First-principles data

Compound, Symmetry, System, Method, Remark, D(E) averaged from about 0.4 eV below to about 0.4 eV above EF [states/eV per atom]
BaTeS2, P4mm, -, r²SCAN-L, -, 0.190
Y4As3Sb, Cmmm, "Se-on-As substitution (Se_{As}) (site 1 of 2), 1 out of 12", PBEsol, -, 0.153
MoCrC2, P-3m1, "vanadium-on-Cr substitution (site 1 of 2), 1 out of 8", PBEsol, -, 0.491
TaPd2, Immm, "Cd-on-Ta substitution (Cd_{Ta}), 1 out of 9", PBEsol, -, 0.585
SrPdIn4, Cmcm, -, HSE12s, -, 0.341
RuPt2CuAl2, P-4m2, "neutral Al self-interstitial (Al_{i}), calculated in a cell of 24 atoms", r²SCAN+SOC, -, 0.595
TaNb2MoCo12, I4mm, "neutral antisite Mo on the Co sublattice (Mo_{Co}) (site 3 of 4), calculated in a cell of 32 atoms", HSE06, -, 0.463
ZrTaIr2Si2, P21/m, "Ge-on-Si substitution (Ge_{Si}) (9-fold site), 1 out of 8", PBEsol, -, 0.479
PtTe5, P2/m, -, r²SCAN, -, 0.277
La2Pt2In, P4/mbm, -, AM05, -, 0.635
Cu2HgSnSe3Te, Cm, -, r²SCAN+SOC, -, 0.118
Ru7IrSi8, Fmmm, -, r²SCAN, doubtful, 0.344